Simulation summary

r2SCAN+rVV10 run on monoclinic sodium thallium protactinium bromide (NaTl2PaBr8) (P2/m) finished: E above hull = 67 meV per atom, atomisation energy per atom = 3.39 eV/atom, density ρ = 4.89 g/cm^3, heat of formation with spin-orbit effects included = -1.328 eV/atom
HSE06 run on wurtzite GaN, complex formed by substitutional carbon on the nitrogen site and substitutional cadmium on the gallium site (CN–CdGa) (remark: C_N–Cd_Ga(+4) may not be converged) finished: metastable trap level Et − Ev (4+/3+) = 1.39 eV, metastable trap depth Ec − Et (4+/3+) = 1.81 eV